First-principles data

At the DFT-r2SCAN level, Sc2N (R-3m, No. 166) shows an energy above the convex hull of competing phases of 49 meV/atom and a total DOS at the Fermi energy of 0.74 per eV per atom.
According to r2SCAN+rVV10, MoPb12S2 (R3m, No. 160) has an energy above the convex hull of competing phases of 45 meV/atom and a total DOS at the Fermi energy of 0.49 per eV per atom.
At the DFT-r2SCAN level, LiLaSb2 (P21/m) shows an energy above the convex hull of competing phases of -38 meV/atom and a total DOS at the Fermi energy of 0.12 per eV per atom.
At the r2SCAN+rVV10 level, Ba2GaO3F (I4mm, No. 107) shows an energy above the convex hull of competing phases of 38 meV/atom.